First-principles data

[PW91] 3R-InCuO2, (0001) biaxial strain, ε = +2.25% (remark: doubtful: the gap is so narrow that the bands may be crossed or inverted): calculated smallest direct gap = 0.436 eV